DFT results

With DFT-PBEsol, we obtain for UPt (Cmcm) (+2.4% biaxial strain in the (001) plane) (remark: doubtful: a label or description may not fit the structure that was computed) a largest U–ligand distance in the first coordination shell of 3.048 Å.
Calculations on orthorhombic Re2U (+2% equibiaxial strain in (001)) with DFT-r2SCAN yield a largest U–ligand distance in the first coordination shell of 2.651 Å and an out-of-plane strain normal to (001) of -2.350 %.
With DFT-PBEsol, we obtain for orthorhombic O8U3 (Cmmm) a largest U–ligand distance in the first coordination shell of 2.333 Å.
Calculations on monoclinic Cl4Cs2O2U (C2/m) (+0.75% equibiaxial strain in (001)) with DFT-r2SCAN yield a largest U–ligand distance in the first coordination shell of 1.780 Å.
Calculations on orthorhombic IrSiU (Pnma) (+1.5% equibiaxial strain in (001)) with DFT-PBEsol yield a largest U–ligand distance in the first coordination shell of 3.429 Å and an out-of-plane strain normal to (001) of -1.790 %.
With DFT-PBEsol, we obtain for orthorhombic B4UW (Cmmm) a largest U–ligand distance in the first coordination shell of 3.108 Å.